Ba<sub>3</sub>FeO<sub>4</sub> (space group R-3c) / r2SCAN+U / electron density of states mass 1.3 m_e / effective density of conduction states at 300 K 3.6e+19 per cm³ / distance to the next conduction band of its spin 0.04 eV / hole mass 4.2 m_e / hole density of states mass 6.0 m_e / effective density of valence states at 300 K 3.6e+20 per cm³
IrLaSb (space group Pnma) / r2SCAN meta-GGA / electrons per atom (filled shells, Sb 5s) 1.5 / band centre from the Fermi level (filled shells, Sb 5s) -10.04 eV / electrons per atom (filled shells, Sb 5p) 3.4 / band centre from the Fermi level (filled shells, Sb 5p) -3.58 eV
F<sub>6</sub>PdRu (space group R-3) / r2SCAN meta-GGA / gap slope with pressure -10.0 meV/GPa / calculated gap slope with log volume 0.36 eV / calculated least direct gap slope with log volume 0.16 eV / log moment slope with log volume 0.13 / hydrostatic bulk modulus 36.0 GPa
Nb<sub>6</sub>RhV (space group Pm-3) / r2SCAN meta-GGA / states at the Fermi level per eV per atom of its element (Nb 4d) 0.88 / states at the Fermi level per eV per atom of its element (V 3d) 1.38 / states at the Fermi level per eV per atom of its element (Rh 4d) 0.36
C<sub>3</sub>GeNb<sub>4</sub> (space group P6<sub>3</sub>/mmc) / r2SCAN meta-GGA / interband ε2 (0.5 eV) 72 / interband ε2 (0.75 eV) 37 / interband ε2 (1 eV) 27 / interband ε2 (1.25 eV) 42 / interband ε2 (1.5 eV) 46 / interband ε2 (2 eV) 26
At<sub>4</sub>CuLi<sub>3</sub> (space group I-42m) / r2SCAN+rVV10 / energy above hull 37 meV/atom / density 5.68 g/cm³ / formation energy with spin-orbit coupling -0.709 eV/atom
As<sub>2</sub>EuO<sub>8</sub>Sr<sub>2</sub> (space group R-3m) / r2SCAN meta-GGA / electrons per atom (filled shells, Eu 5d) 0.7 / band centre from the Fermi level (filled shells, Eu 5d) -6.99 eV / electrons per atom (filled shells, Eu 4f) 6.9 / band centre from the Fermi level (filled shells, Eu 4f) -0.11 eV / electrons per atom (filled shells, As 4s) 0.5 / band centre from the Fermi level (filled shells, As 4s) -12.44 eV
Ba<sub>4</sub>Bi<sub>3</sub>O<sub>12</sub>Sc (space group Im-3m) / r2SCAN meta-GGA / interband ε2 (0.5 eV) 2.5 / interband ε2 (0.75 eV) 0.99 / interband ε2 (1 eV) 0.55 / interband ε2 (1.25 eV) 0.53 / interband ε2 (1.5 eV) 0.79 / interband ε2 (2 eV) 2.2
C<sub>13</sub>H<sub>19</sub>N<sub>3</sub>O<sub>2</sub> (space group P2<sub>1</sub>) / r2SCAN+rVV10 shifted to the HSE06 gap / refractive index at long wavelengths 1.64 / electronic permittivity 2.67 / refractive index at 589 nm 1.66 / birefringence at long wavelengths 0.103 / birefringence at 589 nm 0.118 / Abbe number 43
orthorhombic InLaO<sub>3</sub> (space group Pnma) / r2SCAN meta-GGA / gap slope with pressure 45.9 meV/GPa / calculated gap slope with log volume -7.28 eV / calculated least direct gap slope with log volume -7.28 eV / hydrostatic bulk modulus 159 GPa
Al<sub>2</sub>B<sub>28</sub>Cd (space group P1) / r2SCAN meta-GGA / mean electron effective mass 0.81 electron masses
Fe<sub>4</sub>HfMn (space group F-43m) / r2SCAN meta-GGA / mean Bader charge (Hf) 1.47 e / mean Bader charge (Mn) 0.32 e / mean Bader charge (Fe) -0.45 e
Au<sub>4</sub>ScZn<sub>3</sub> (space group P4/mmm) / r2SCAN meta-GGA / mean Bader charge (Sc) 1.69 e / mean Bader charge (Au) -0.83 e / mean Bader charge (Zn) 0.55 e
MgNi2O3 (space group P-3m1) / r2SCAN+U / field gradient Vzz (Mg) 0.152 ×10²¹ V/m² / field gradient's asymmetry (Mg) 0.00 / quadrupole coupling size (Mg) 0.729 MHz / highest NQR line (Mg) 0.219 MHz / field gradient Vzz (Ni) 0.063 ×10²¹ V/m² / field gradient's asymmetry (Ni) 0.00
C15 Ir<sub>2</sub>Sr / r2SCAN meta-GGA / unscreened plasma energy of free electrons 3.65 eV / lowest plasmon 7.07 eV / plasmonic quality −ε1/ε2 at 633 nm 0.39 / sunlight absorbed by an opaque piece 32 % / daylight through a 10 nm film 15 % / mean interband ε2 from 800 to 2500 nm 50
Cs<sub>8</sub>In<sub>2</sub>O<sub>7</sub> (space group P2<sub>1</sub>/c) / r2SCAN+rVV10 / mean Bader charge (Cs) 0.78 e / mean Bader charge (In) 1.68 e / mean Bader charge (O) -1.38 e
Au<sub>3</sub>MnZn<sub>5</sub> (space group P6<sub>3</sub>/mcm) / r2SCAN meta-GGA / states at Fermi level with spin-orbit coupling 0.22 per eV per atom
LiSrAcS3 (space group P21/m) / r2SCAN+SOC / r2SCAN gap with the coupling 2.26 eV
FeHfKS<sub>3</sub> (space group P2<sub>1</sub>/m) / r2SCAN meta-GGA / hole mass (along b) 4.8 m_e / hole mass (at 5° from a) 14 m_e
Ag2FeCrO4 (space group P-3m1) / r2SCAN+U / quadrupole coupling size (Cr) 8.25 MHz / highest NQR line (Cr) 4.12 MHz
K3Cr3TaSe8 (space group R-3m) / r2SCAN+rVV10 / nearest neighbours (Cr–Se) 2.56 Å / nearest neighbours (Ta–Se) 2.61 Å / nearest neighbours (K–Se) 3.22 Å
As<sub>3</sub>CaSrZn<sub>2</sub> (space group C2/m) / r2SCAN meta-GGA / nearest neighbours (Zn–As) 2.50 Å / nearest neighbours (As–As) 2.53 Å / nearest neighbours (Ca–As) 2.98 Å / nearest neighbours (Sr–As) 3.17 Å
NiAsTe (space group Pmn21) / r2SCAN meta-GGA / states at the Fermi level per eV per atom of its element (As 4s) 0.079 / states at the Fermi level per eV per atom of its element (As 4p) 0.38 / states at the Fermi level per eV per atom of its element (Ni 3d) 0.72 / states at the Fermi level per eV per atom of its element (Te 5s) 0.057 / states at the Fermi level per eV per atom of its element (Te 5p) 0.39
AuCNi<sub>3</sub> (space group Pm-3m) / r2SCAN meta-GGA (remark: metallic, and in good metals electrons carry most of the heat) / bulk over shear modulus 3.09 / longitudinal sound speed 5.24 km/s / transverse sound speed 2.49 km/s / mean sound speed 2.80 km/s / Debye temperature 375 K / minimum lattice thermal conductivity 1.1 W/(m K)